Calculated properties

F-covered α-cristobalite SiO2(101), 4.9 F per nm², ligand transfer F* + In(CH3)3 → CH3* + InF(CH3)2, which hands CH3 to a top Si atom (originally bonded to 3 O and 1 F), 1.63 nm² surface cell by r²SCAN+rVV10 (remark: not checked against measurements) → ΔE_ads before reaction (negative if bound) -0.49 eV, reaction energy from the separated reactants to the separated products 0.05 eV, ΔE_rxn (separated reactants → adsorbed products, before desorption) -0.74 eV, E_des of the gaseous product 0.79 eV
Cl-covered Si(001)-2×1 with rebonded SB steps, reaction PH3(g) + Cl* → PH2* + HCl(g) (exchange with a surface group; the two bonds swap partners) at a surface Si atom that is rebonded to a step, 4.73 nm² surface cell by rev-vdW-DF2//r²SCAN+rVV10 (remark: not checked against measurements) → adsorption energy of the reactant before it reacts (negative values mean binding) -0.28 eV, reaction energy from separated reactants to separated products 0.45 eV, ΔE_rxn from the separated reactants to the adsorbed products, prior to desorption 0.57 eV
clean Ge(111)-2×2 with adatoms, reaction Si2H6(g) → Si2H5* + H* (dissociative adsorption; Si2H5 goes to the Ge rest atom and H to the Ge adatom) at an adatom and the nearest rest atom (bare Ge and bare Ge), 1.66 nm² cell by RPBE//r²SCAN+rVV10 (remark: not checked against measurements) → adsorption energy of the reactant before it reacts (negative values mean binding) 0.20 eV, reaction energy with the separated reactants as the zero of energy, to the product -0.20 eV
Si(001)-(2×1) with all other surface sites capped by H, reaction Ge2H6(g) → GeH3* + GeH3* (dissociative adsorption; GeH3 goes to the Ge atom and GeH3 to the Si atom) at neighbouring atoms of two dimers in one row (bare Si and bare Ge), 2.36 nm² surface cell by r²SCAN+rVV10 (remark: not checked against measurements) → adsorption energy of the reactant before it reacts (negative values mean binding) -0.55 eV, reaction energy with the separated reactants as the zero of energy, to the product -2.57 eV
beta-Si3N4 (0001) surface, 6.0 NH2/nm² + 6.0 NH/nm², reaction N-SiH2(NHtBu)* + NH3 → N-SiH2(NH2)* + tBuNH2 (co-reactant's ligand exchange; following N-H* + SiH2(NHtBu)2 → N-SiH2(NHtBu)* + tBuNH2; the grafted Si is bonded to one NH of the surface), 1.50 nm² surface cell by r²SCAN+rVV10 (remark: not checked against measurements) → adsorption energy of the reactant before it reacts (negative values mean binding) -0.37 eV, reaction energy from separated reactants to separated products 0.09 eV, ΔE_rxn from the separated reactants to the adsorbed products, prior to desorption -0.47 eV, product desorption energy 0.56 eV
otherwise unpassivated GaN(10-10) surface, reaction Al(CH3)3(g) + NH2* → NH(Al(CH3)2)* + CH4(g) (exchange with a surface group; the two bonds swap partners) at a surface Ga atom, with an H-terminated N neighbour, 1.32 nm² supercell by r²SCAN+rVV10 (remark: not checked against measurements) → adsorption energy of the reactant before it reacts (negative values mean binding) -2.34 eV, reaction energy from separated reactants to separated products -1.90 eV, ΔE_rxn from the separated reactants to the adsorbed products, prior to desorption -2.00 eV, product desorption energy 0.10 eV
hydroxylated monoclinic HfO2(001) surface with a bridging OH density of 7.6 nm⁻², reaction O-Hf(NEtMe)3* + H2O → O-Hf(NEtMe)2(OH)* + HNEtMe (co-reactant's ligand exchange; following O-H* + Hf(NEtMe)4 → O-Hf(NEtMe)3* + HNEtMe; the grafted Hf is bonded to two O and one OH of the surface), 1.06 nm² surface cell by rev-vdW-DF2//r²SCAN+rVV10 (remark: not checked against measurements) → adsorption energy of the reactant before it reacts (negative values mean binding) -0.85 eV, reaction energy from separated reactants to separated products -0.42 eV, E_rxn at the most stable site found (separated products vs. separated reactants) -1.20 eV, ΔE_rxn from the separated reactants to the adsorbed products, prior to desorption -0.94 eV, product desorption energy 0.52 eV
clean (-111) facet of m-ZrO2, etch step SF6(g) → F (on 1 Zr) + F (on 2 Zr) + SF4 (on 1 Zr), where the SF4 is held only through its F, with no bond from its S to the surface (SF6 breaking its S-F bond), 1.33 nm² surface cell by rev-vdW-DF2//r²SCAN+rVV10 (remark: not checked against measurements) → ΔE_ads before reaction (negative if bound) -0.28 eV
H-precovered 4H-SiC(000-1) surface with bilayer steps, bare only where the reaction needs open sites, reaction Si2H6(g) → SiH3* + SiH3* (dissociative adsorption; SiH3 goes to the C atom and SiH3 to the Si atom) at an atom of a step's edge and a top atom bonded to it (bare Si and bare C), 2.62 nm² surface cell by HSE06-D3(BJ)//r²SCAN+rVV10 (remark: not checked against measurements) → adsorption energy of the reactant before it reacts (negative values mean binding) -0.85 eV, reaction energy ΔE, separated reactants → product, at the most favorable site found -3.33 eV